crystal, space group, case, theory, remark, result
dissociation of S2F2 into SSF and F in the gas phase, -, parent molecule: disulfur difluoride, PBE0-D3(BJ)//ωB97X-D3(BJ), not checked against measurements, dissociation energy at 0 K 3.09 eV
a-In–Ga–Zn–O with cation ratio In:Ga:Zn = 1:2:1, -, metal atom (of those within 4 Å) whose 1s level changes most at an O vacancy (charge +2), r²SCAN ΔSCF, "not checked against measurements; a learned potential made the glass; without the cell's charged background, about 0.2 eV higher per unit of positive charge; some sites include a lasting rearrangement of the glass", "Zn 2p BE shift vs. the defect-free film's Zn mean (average of 5 Zn sites) 0.50 eV; ΔE_B(Zn 2p) relative to the Zn average in the defect-free film (minimum of 5 Zn sites) -0.25 eV; Zn 2p chemical shift with respect to the average Zn 2p binding energy in the defect-free film, highest of 5 sites where that atom is zinc 0.91 eV"
the reaction SiBr3N(CH3)2* → N(CH3)2* + SiBr3* on Si-terminated tetragonal MoSi2(112), -, -, harmonic transition-state theory on r²SCAN+rVV10//rev-vdW-DF2, "the same calculation in rev-vdW-DF2 missed its lab check on barriers; only an estimate, as no saddle converged", "lg(k_fwd/s⁻¹) at 200 °C 2.4; lg(k_fwd/s⁻¹) at 300 °C 4.4; lg(k_fwd/s⁻¹) at 400 °C 5.8; log10 of the reverse rate constant in s⁻¹ at 300 °C, per site at unit coverages -6.2; base-10 logarithm of the reactive sticking coefficient at 300 °C -5.5"
a-Al2O3 with a surface OH coverage of 7.2 per nm², -, "reaction [CH3S]* + MoO2Cl2 → Cl* + [CH3S]MoO2Cl at a full inhibitor layer of methanethiol (bound by MeSH + OH* → CH3S* + H2O; 4.5 per nm²), less one molecule per cell,, slab cell with a surface area of 1.11 nm²", rev-vdW-DF2//r²SCAN+rVV10, not checked against measurements; one patch of a glass that a learned potential made; the slab has a lower form, "transition-state energy referenced to the reactants at infinite separation -0.30 eV; surface reaction barrier starting from the adsorbed state 0.90 eV; reaction energy before product desorption, relative to the separated reactants -1.05 eV; energy of the separated products relative to the separated reactants -0.31 eV"
AlF2 surface species on an Al3Ta(110) slab with aluminum termination, -, -, rev-vdW-DF2, -, minimum adsorbate–surface Al–Ta distance 2.63 Å; shortest Al-Al bond length at the adsorbate/surface interface 2.77 Å; minimum adsorbate–surface F–Al distance 1.93 Å; longest Al-F bond length in the adsorbate 1.82 Å
reaction CoCp(CO)2* + H* → Co(CO)2* + CpH* on Si-terminated CoSi2(111), -, -, optB88-vdW//rev-vdW-DF2, the same calculation in rev-vdW-DF2 missed its lab check; DFT didn't follow the whole path, "E_TS − E_IS, with the reactants adsorbed separately as the initial state 1.33 eV"
non-crystalline In-Zn oxide of metal composition In:Zn = 5:1, -, "O atom (bonded to 3 In and 1 Zn at 2.07 to 2.20 Å), undefected host, quenched structure no. 1", r2SCAN meta-GGA, such values missed their lab check; a learned potential made the glass, C_Q(¹⁷O) 3.97 MHz; asymmetry parameter of the nuclear quadrupole interaction 0.76
CH3CH adsorbed on Ir(211), -, -, optB88-vdW//rev-vdW-DF2, the same calculation in rev-vdW-DF2 missed its lab check, energy of formation from CH4(g) and H2(g) 0.55 eV
an O vacancy holding one H in amorphous In-Ga-Zn oxide (In:Ga:Zn = 5:1:3), -, -, HSE06 (relaxed in HSE06), a learned potential made the glass; not checked against measurements, "site-to-site variation (standard deviation) of the reaction energy per H, vacancy (q = 0) filled from H2 gas to give the filled vacancy (q = +1), Fermi level at CBM 0.32 eV; site-to-site variation (standard deviation) of the reaction energy per H, vacancy (q = +2) filled from H2 gas to give the filled vacancy (q = +1), Fermi level at CBM 0.28 eV"
clean Ru(0001) surface, -, "C atom (bonded to 3 H and C; one of 3 alike) of intact adsorbed tBuNH2, adsorption density 0.99 nm⁻²", PBEsol ΔSCF on r²SCAN+rVV10 geometries, "its lab check passed, but had no case like this", C 1s core-electron binding energy (CEBE) from E_F on a scale anchored to one measured line 284.52 eV
beta-gallium oxide, -, "Mg_Ga center, charge 0, spin 1/2, on the Ga site with 6 O at a mean 2.00 Å, about C1 symmetry, nucleus: Ga with 4 O at 1.81 to 1.86 Å, 3.29 Å from the atom with the most spin", r²SCAN on HSE06 geometries, -, ⁶⁹Ga nuclear quadrupole coupling eQV_zz/h 17.5 MHz; local spin population from Voronoi analysis -0.002 electrons
Al–H bond scission of AlH* to Al* + H* over Co(0001), -, -, optB88-vdW//rev-vdW-DF2, this method puts whole depositions too far uphill, ΔE_rxn (species adsorbed separately) -0.06 eV
the first transition state in the aqueous cleavage of the Si-O bond of SiF3-OSi(OH)3 (a cluster model of SiO2) by H3PO4, -, "3 further explicit waters, etchant at 1 mol/L, associative path; at this point: Si-O forms and H transfer", ωB97M-V/SMD//B3LYP-D4, -, Si-O WBO (bond to leaving group) 0.75; IAO charge on the central Si atom 2.08 e; IAO atomic charge on the departing O atom -1.02 e; WBI of the forming Si–O bond 0.23
a-In–Ga–Zn–O with cation ratio In:Ga:Zn = 4:1:1, -, "In atom (neighbours O at 2.08, 2.13, 2.13, 2.15 and 2.35 Å; nearest metal In at 3.19 Å; 2.75 Å from the defect) at an O vacancy (charge +2; the missing O was bonded to 2 In and 2 Zn; nearest metals In at 2.0 Å, Zn at 2.4 Å, In at 2.7 Å, Zn at 2.8 Å and In at 3.4 Å)", HSE06 on r²SCAN geometries, "such values missed their lab check, which had only other elements; a learned potential made the glass; includes a lasting rearrangement of the glass", QCC C_Q for In-115 -223 MHz; asymmetry parameter of the nuclear quadrupole interaction 0.63
V_N near the Si3N4/Al0.25Ga0.75N interface on the polar faces of Al0.25Ga0.75N, -, "depth 2.3 Å in a-Si3N4 from interface 2 with the N face (000-1) of Al0.25Ga0.75N, site with 3 Si neighbours", r2SCAN meta-GGA, one site in one model; the defect moves or rebonds away from this site; not converged with the cell's size; the same calculation in HSE06 missed its lab check, effective correlation energy U_eff at charge state -2 -1.23 eV
Si-H bond oxidation by ClO⁻ in water (Si cluster model Si(SiH3)3-H), -, "+3 explicit H2O, 1 M etchant, 1-step oxidation, alternative to the lowest route found", DLPNO-CCSD(T)/CBS//B3LYP-D4 plus ωB97M-V/SMD solvation, this method missed its lab check, Gibbs energy of activation at 25 °C taken as the largest increase from the reactants or any preceding minimum 94.0 kJ/mol
YAuSn, P63mc, r2SCAN structure, LAK, -, "ρ₀λ product along a (constant mean free path approximation) 104 ×10⁻¹⁶ Ω m²; (ρ₀λ)_c, constant mean free path 193 ×10⁻¹⁶ Ω m²; ρ×λ figure of merit (constant mean free path, from the isotropic average of the conductivity tensor) 123 ×10⁻¹⁶ Ω m²"
isolated neutral Rb–Pt atom pair, -, "lowest electronic state found, head-on collision, vs. center-of-mass energy", scalar-relativistic ωB97M-V, not checked against measurements, r_min(E = 300 eV) 0.950 Å; r_min(E = 1000 eV) 0.707 Å; r_min(E = 3000 eV) 0.518 Å
otherwise bare Si(001)-(2×1), -, "reaction AsH2* → AsH* + H* (decomposition of an adsorbed fragment; the group's H moves to a surface Si atom that is two bonds from its site, and its As atom bonds to a surface Si atom that is two bonds from its site) at the two atoms of one dimer (Si-AsH2 and Si-H), lateral cell area of 2.36 nm²", r²SCAN+rVV10, a bare dimer is flat rather than buckled in some state, ΔE_ZPE of activation -0.10 eV
Zr5Sn3, P63/mcm, r2SCAN structure, r²SCAN + spin-orbit coupling + Boltzmann transport with a constant mean free path, not checked against measurements, "transverse orbital magnetoresistance Δρ/ρ at Bλ = 100 T nm (averaged over three axes) 2.1 %; transverse orbital magnetoresistance Δρ/ρ at Bλ = 1000 T nm (averaged over three axes) 47 %; longitudinal orbital magnetoresistance Δρ/ρ at Bℓ = 100 T nm, averaged over three axes 0.78 %; longitudinal orbital magnetoresistance Δρ/ρ at Bℓ = 1000 T nm, averaged over three axes 14 %"
the gas-phase ion-pair formation e⁻ + Ni(PF3) → Ni⁺ + PF3⁻ + e⁻, -, -, B2GP-PLYP-D3(BJ)//ωB97X-D3(BJ), not checked against measurements, thermodynamic threshold energy at 0 K 10.43 eV
"hydroxylated monoclinic HfO2(-111), with 2.3 terminal OH and 2.3 bridging OH per nm²", -, "C atom (bonded to 3 H and Ga; C-Ga 1.99 Å; one of 2 alike) of intact adsorbed GaMe3, coverage 0.76 per nm²", HSE06 ΔSCF on r²SCAN+rVV10 geometries, "its lab check passed, but had no case like this", "E_B(C 1s) (adsorbate-free surface E_vac = 0, calibrated to one experimental line) 288.36 eV"
Si42C10O64 model of amorphous silicon oxycarbide containing 9 at.% carbon and no hydrogen, -, "one N2 molecule, static structure, most stable location in one simulation box, center-to-nearest-atom distance in undisturbed glass: 3.26 Å, shortest contact: N···O 3.16 Å", r²SCAN+rVV10, "the glass is a bond-switching model; for the intact gas, which may also react with the glass", "ω_harm of the guest (highest mode, fixed host) 2490 cm⁻¹; 2nd largest harmonic wavenumber of the guest species with the host immobilized 80 cm⁻¹; harmonic vibrational frequency of the guest's 3rd highest mode with the glass atoms frozen 70 cm⁻¹; 4th highest guest harmonic frequency in the frozen-host approximation 60 cm⁻¹; 5th highest guest harmonic frequency in the frozen-host approximation 50 cm⁻¹"
hafnium nitride, Fm-3m, "vacancy-mediated Zn diffusion, N sublattice, paired with V_N, rich limits at the elemental references or the onset of spontaneous vacancy formation, other compounds not considered", RPBE on r²SCAN geometries, the same calculation in r2SCAN missed its lab check; diffusion in real samples may be far faster, Q with thermal equilibrium vacancies (Hf-rich limit) 3.04 eV; Q with thermal equilibrium vacancies (N-rich limit) 3.81 eV